Compound, Functional, Remark, "Activation enthalpy at 298 K (one step, from separated reactants) [kJ/mol]", "Activation entropy at 298 K and 1 bar (one step, from separated reactants) [J/(mol K)]"
gas-phase reaction Ti(OMe)4 + H2S → Ti(OMe)3(SH) + MeOH, PBE0-D3(BJ), not checked against measurements; the saddle lies below the separated products; the barrier from the reactants' complex may be much higher, 17.8, -164